Computed values

[DFT (PBEsol)] MgLaY (1 0 0) (#107), film 3.7 angstroms in thickness: work function = 3.13 eV
[optB88-vdW] AuSnAs (1 0 0) (#5), film 16.7 angstroms in thickness: work function = 5.03 eV
[rVV10] Pd₂P (1 1 1) (#225), film 19.6 angstroms in thickness: work function = 4.61 eV
[DFT (PBEsol)] Hf₂Zr₃C₂N₃ (0 0 1) (#139), film 11.4 angstroms in thickness (remark: doubtful): work function = 2.22 eV
[DFT (PBEsol)] Ti₂MoAu (1 1 0) (#225), film 6.7 angstroms in thickness: work function = 4.49 eV
[BEEF-vdW] marcasite-type cobalt diselenide (0 1 0), film 17.2 angstroms in thickness: work function = 5.42 eV
[DFT-LDA] Pt₇Ni₂, thin film exposing the (11-20) face, t_film ≈ 7 Å, surface ∥ parent {211}_cubic, outermost Pt → Au: work function = 5.58 eV
[mBEEF] rock-salt plutonium monotelluride (1 1 0), film 4.3 angstroms in thickness: work function = 3.58 eV
[r2SCAN meta-GGA] Mg₂Pt₃Al (0 1 0) (#65), film 6.2 angstroms in thickness: work function = 4.43 eV
[HSE06 hybrid DFT] La₃MnGa₃Ge₂ (10-10) (#189), film 12.4 angstroms in thickness (remark: not the ground state; doubtful): work function = 2.57 eV
[HSE06 hybrid DFT] Mg2YNi (Cmcm), (110) surface, 11.1 Å film: work function = 3.47 eV
[HSE06 hybrid DFT] Ta₂Nb₂C₃ (10-11) (#166), film 10.7 angstroms in thickness (remark: doubtful: the cells may differ in a second way, such as a distortion that only some of them made, so their differences needn't come from the stated change): work function = 4.47 eV
[DFT-LDA] NbW₆Mo₅ (0 0 1) (#71), film 13.4 angstroms in thickness: work function = 4.58 eV
[DFT (PBEsol)] PtNi3 (I4/mmm), (100) surface, 5.4 Å film: work function = 5.18 eV
[HSE06 hybrid DFT] TiHf₂NbC₄ (11-20) (#160), film 4.8 angstroms in thickness: work function = 3.83 eV
[HISS] NiCu₃ (1 0 0) (#139), film 3.6 angstroms in thickness: work function = 4.72 eV
[r2SCAN meta-GGA] Mg₅Pd₆Sn (0 0 1) (#10), film 13.2 angstroms in thickness: work function = 4.17 eV
[HISS] VNi₅ (1 1 0) (#12), film 9.4 angstroms in thickness: work function = 4.71 eV
[r²SCAN+SOC] MgAgBi (1 1 0) (#216), film 21.1 angstroms in thickness (remark: doubtful): work function = 4.04 eV
[DFT (PBEsol)] Cu₂AlTeSe₂ (1 0 0) (#36), film 5.9 angstroms in thickness: work function = 5.46 eV
[TM] RuIr₃ (1 1 1) (#221), film 8.8 angstroms in thickness: work function = 5.43 eV
[r2SCAN meta-GGA] Pb₄SnSe₂Te₃ (0 1 0) (#12), film 6.7 angstroms in thickness (remark: doubtful): work function = 4.16 eV
[vdW-DF-cx] Mg3La, (0001) film, about 8 Å thick (remark: doubtful): work function = 2.60 eV
[DFT-LDA] V₄W (0001) (#166), film 13.0 angstroms in thickness: work function = 4.09 eV
[DFT (PBEsol)] Pd₄CuSn (0 1 0) (#12), film 8.6 angstroms in thickness: work function = 4.57 eV
[DFT (PBEsol)] Mg₃Ir₂PtIn₃ (10-10) (#189), film 19.7 angstroms in thickness: work function = 4.17 eV
[HSE06 hybrid DFT] WIr, (110) film, about 8 Å thick ({100} on the underlying cubic axes): work function = 4.90 eV
[r2SCAN meta-GGA] NiAlP, thin film exposing the (110) face, thickness ≈ 12 Å, indices referred to the ordered cell, Tl substituted for the outermost Al: work function = 4.09 eV
[r2SCAN meta-GGA] Sn₂GeSi (10-10) (#164), H-passivated thin film, t = 11.0 Å: work function = 4.22 eV
[HSE06 hybrid DFT] Hf₂TaSi₂, thin film exposing the (100) face, thickness ≈ 14 Å, indices referred to the ordered cell, Ti substituted for the outermost Hf (remark: doubtful): work function = 4.19 eV
[HISS] Sr4Sb2N (I4/mmm), (100) surface, 12.6 Å film: work function = 3.71 eV
[DFT (PBEsol)] Sc₅RhAg₄ (1 0 1) (#123), film 6.5 angstroms in thickness: work function = 3.44 eV